Compound & Method & Remark & Result \\
\hline
tetragonal WO$_{3}$(001) grown on orthorhombic MgGeN$_{2}$(010) & r2SCAN+rVV10 with HSE06 band edges & - & barrier height for holes going from WO$_{3}$ to MgGeN$_{2}$ -1.57 eV; barrier height for electrons going from MgGeN$_{2}$ to WO$_{3}$ -4.07 eV \\
tetragonal AgAlSe$_{2}$(110) grown on tetragonal AlInP$_{2}$(100) [zincblende (110)], lattice match 2 & hybrid DFT (HSE06) & this method missed its lab check & barrier height for holes going from AgAlSe$_{2}$ to AlInP$_{2}$ -0.34 eV; barrier height for electrons going from AlInP$_{2}$ to AgAlSe$_{2}$ -0.21 eV \\
chalcopyrite MgGeP$_{2}$(110) grown on cubic CaF$_{2}$(111) & r2SCAN+rVV10 with HSE06 band edges & - & barrier height for holes going from MgGeP$_{2}$ to CaF$_{2}$ 4.72 eV; barrier height for electrons going from CaF$_{2}$ to MgGeP$_{2}$ -2.68 eV \\
triclinic In$_{4}$Sn$_{3}$O$_{12}$(001) grown on rhombohedral Al$_{2}$O$_{3}$(0001) & r2SCAN+rVV10 with HSE06 band edges & - & barrier height for holes going from In$_{4}$Sn$_{3}$O$_{12}$ to Al$_{2}$O$_{3}$ -0.18 eV; barrier height for electrons going from Al$_{2}$O$_{3}$ to In$_{4}$Sn$_{3}$O$_{12}$ -5.59 eV \\
Pnma La2TiO5(100) on P4/nmm SnO(001) & r2SCAN+rVV10 with HSE06 band edges & - & barrier height for holes going from La$_{2}$TiO$_{5}$ to SnO -3.00 eV; barrier height for electrons going from SnO to La$_{2}$TiO$_{5}$ 1.85 eV \\
cubic RbGeI$_{3}$(110) grown on orthorhombic RbO(001) & r2SCAN+rVV10 with HSE06 band edges & - & barrier height for holes going from RbGeI$_{3}$ to RbO 0.32 eV; barrier height for electrons going from RbO to RbGeI$_{3}$ -2.82 eV \\
rhombohedral CaSnF$_{6}$(01-12) grown on β-Ba$_{2}$TiO$_{4}$(001) & r2SCAN+rVV10 with HSE06 band edges & - & barrier height for holes going from CaSnF$_{6}$ to Ba$_{2}$TiO$_{4}$ -4.61 eV; barrier height for electrons going from Ba$_{2}$TiO$_{4}$ to CaSnF$_{6}$ -2.40 eV \\
rhombohedral BaSiF$_{6}$(10-10) grown on cubic RbHgF$_{3}$(100) & r2SCAN+rVV10 with HSE06 band edges & - & barrier height for holes going from BaSiF$_{6}$ to RbHgF$_{3}$ -3.04 eV; barrier height for electrons going from RbHgF$_{3}$ to BaSiF$_{6}$ 5.05 eV \\
rhombohedral CuInO$_{2}$(01-12) grown on cubic PbSe(110) & r2SCAN+rVV10 with HSE06 band edges & - & barrier height for holes going from CuInO$_{2}$ to PbSe -0.75 eV \\
I4/mcm SrS2(001) on P-3m1 Rb2PtC2(10-10) & r2SCAN+rVV10 with HSE06 band edges & - & barrier height for holes going from SrS$_{2}$ to Rb$_{2}$PtC$_{2}$ -1.63 eV; barrier height for electrons going from Rb$_{2}$PtC$_{2}$ to SrS$_{2}$ -0.74 eV \\
chalcopyrite AgAlTe$_{2}$(110) grown on tetragonal InGaSb$_{2}$(112) [zincblende (110)], lattice match 2 & r2SCAN+rVV10 & not checked against measurements & barrier height for holes going from AgAlTe$_{2}$ to InGaSb$_{2}$ -0.73 eV; barrier height for electrons going from InGaSb$_{2}$ to AgAlTe$_{2}$ 1.00 eV \\
cubic BP(100) grown on cubic PbTe(100) & r2SCAN+rVV10 with HSE06 band edges & - & barrier height for holes going from BP to PbTe -0.30 eV \\
TiO$_{2}$(100) (P4$_{2}$/mnm) grown on tetragonal AlInP$_{2}$(001) [zincblende (100)] & r2SCAN+rVV10 with HSE06 band edges & - & barrier height for holes going from TiO$_{2}$ to AlInP$_{2}$ -2.25 eV; barrier height for electrons going from AlInP$_{2}$ to TiO$_{2}$ -1.06 eV \\
tetragonal MgSiAs$_{2}$(101) grown on tetragonal AgGaS$_{2}$(101), lattice match 3 & hybrid DFT (HSE06) & this method missed its lab check & barrier height for holes going from MgSiAs$_{2}$ to AgGaS$_{2}$ 0.29 eV; barrier height for electrons going from AgGaS$_{2}$ to MgSiAs$_{2}$ -0.24 eV \\
tetragonal Si$_{3}$Ge(112) [diamond structure (110)] grown on C-type Gd$_{2}$O$_{3}$(110) & r2SCAN+rVV10 with HSE06 band edges & 4f levels left out & barrier height for holes going from Si$_{3}$Ge to Gd$_{2}$O$_{3}$ 3.91 eV; barrier height for electrons going from Gd$_{2}$O$_{3}$ to Si$_{3}$Ge -0.66 eV \\
cubic ScNiBi(110) grown on β-Mg$_{2}$Si(110) & r2SCAN+rVV10 with HSE06 band edges & - & barrier height for holes going from ScNiBi to Mg$_{2}$Si 0.68 eV; barrier height for electrons going from Mg$_{2}$Si to ScNiBi 0.35 eV \\
P-43m Cu3TaTe4(100) on Fm-3m SrS(100) & r2SCAN+rVV10 with HSE06 band edges & - & barrier height for holes going from Cu$_{3}$TaTe$_{4}$ to SrS 0.66 eV; barrier height for electrons going from SrS to Cu$_{3}$TaTe$_{4}$ -1.12 eV \\
P4mm BaTiO3(100) on Pm-3m KZnF3(100) & r2SCAN+rVV10 with HSE06 band edges & - & barrier height for holes going from BaTiO$_{3}$ to KZnF$_{3}$ 2.01 eV; barrier height for electrons going from KZnF$_{3}$ to BaTiO$_{3}$ -1.08 eV \\
cubic AlAs(100) grown on chalcopyrite MgGeP$_{2}$(001), lattice match 2 & r2SCAN+rVV10 with dielectric-dependent hybrid r2SCAN band edges & not checked against measurements & barrier height for holes going from AlAs to MgGeP$_{2}$ 0.09 eV; barrier height for electrons going from MgGeP$_{2}$ to AlAs 0.06 eV \\
cubic PbSe(100) grown on orthorhombic Ag$_{2}$GeS$_{3}$(010) & r2SCAN+rVV10 with HSE06 band edges & - & barrier height for holes going from PbSe to Ag$_{2}$GeS$_{3}$ 0.85 eV \\
tetragonal AgGaS$_{2}$(110) grown on tetragonal ZnGeP$_{2}$(110) & r2SCAN+rVV10 & this method missed its lab check & barrier height for holes going from AgGaS$_{2}$ to ZnGeP$_{2}$ -0.57 eV; barrier height for electrons going from ZnGeP$_{2}$ to AgGaS$_{2}$ -0.39 eV \\
Fm-3m NdN(100) on Fd-3m ZnCr2O4(100) & r2SCAN+rVV10 with HSE06 band edges & 4f levels left out & barrier height for holes going from NdN to ZnCr$_{2}$O$_{4}$ 1.98 eV; barrier height for electrons going from ZnCr$_{2}$O$_{4}$ to NdN -1.78 eV \\
tetragonal ZnSiAs$_{2}$(101) grown on tetragonal CuInS$_{2}$(101), lattice match 2 & hybrid DFT (HSE06) & this method missed its lab check & barrier height for holes going from ZnSiAs$_{2}$ to CuInS$_{2}$ -0.01 eV; barrier height for electrons going from CuInS$_{2}$ to ZnSiAs$_{2}$ 0.49 eV \\
monoclinic As$_{2}$S$_{3}$(010) grown on monoclinic XeF$_{4}$(10-2) & r2SCAN+rVV10 with HSE06 band edges & - & barrier height for holes going from As$_{2}$S$_{3}$ to XeF$_{4}$ 3.52 eV; barrier height for electrons going from XeF$_{4}$ to As$_{2}$S$_{3}$ 1.58 eV \\
tetragonal Ga$_{2}$AsP(112) [zincblende (110)] grown on tetragonal AlInP$_{2}$(112) [zincblende (110)], lattice match 2 & r2SCAN+rVV10 with HSE06 band edges & not checked against measurements & barrier height for holes going from Ga$_{2}$AsP to AlInP$_{2}$ 0.50 eV; barrier height for electrons going from AlInP$_{2}$ to Ga$_{2}$AsP 0.07 eV \\
cubic CdTe(111)B grown on antifluorite Li$_{2}$O(111) & r2SCAN+rVV10 with HSE06 band edges & - & barrier height for holes going from CdTe to Li$_{2}$O 0.64 eV; barrier height for electrons going from Li$_{2}$O to CdTe -4.73 eV \\
I4/mmm Ba2ZnN2(110) on F-43m SiC(110) & r2SCAN+rVV10 with HSE06 band edges & - & barrier height for holes going from Ba$_{2}$ZnN$_{2}$ to SiC 0.59 eV; barrier height for electrons going from SiC to Ba$_{2}$ZnN$_{2}$ -0.45 eV \\
tetragonal ZnGeP$_{2}$(110) grown on tetragonal CuAlS$_{2}$(110) & r2SCAN+rVV10 with dielectric-dependent hybrid r2SCAN band edges & not checked against measurements & barrier height for holes going from ZnGeP$_{2}$ to CuAlS$_{2}$ 0.82 eV; barrier height for electrons going from CuAlS$_{2}$ to ZnGeP$_{2}$ -0.74 eV \\
I-42d CuInSe2(110) on P-4m2 Ga2AsP(100) [zincblende (110)] & r2SCAN+rVV10 with HSE06 band edges & not checked against measurements & barrier height for holes going from CuInSe$_{2}$ to Ga$_{2}$AsP -0.11 eV; barrier height for electrons going from Ga$_{2}$AsP to CuInSe$_{2}$ -1.13 eV \\
tetragonal HgCdTe$_{2}$(100) [zincblende (110)] grown on tetragonal CdZnTe$_{2}$(100) [zincblende (110)], lattice match 3 & r2SCAN+rVV10 with dielectric-dependent hybrid r2SCAN band edges & not checked against measurements & barrier height for holes going from HgCdTe$_{2}$ to CdZnTe$_{2}$ 0.24 eV; barrier height for electrons going from CdZnTe$_{2}$ to HgCdTe$_{2}$ -1.07 eV \\
tetragonal Pb$_{2}$ZrTiO$_{6}$(110) [perovskite (100)] grown on trigonal SrMg$_{2}$Sb$_{2}$(0001) & r2SCAN+rVV10 with HSE06 band edges & - & barrier height for holes going from Pb$_{2}$ZrTiO$_{6}$ to SrMg$_{2}$Sb$_{2}$ -2.76 eV \\
hexagonal MoSe$_{2}$(0001) grown on rhombohedral Ga$_{2}$O$_{3}$(0001) & r2SCAN+rVV10 with HSE06 band edges & - & barrier height for holes going from MoSe$_{2}$ to Ga$_{2}$O$_{3}$ 1.84 eV; barrier height for electrons going from Ga$_{2}$O$_{3}$ to MoSe$_{2}$ -1.39 eV \\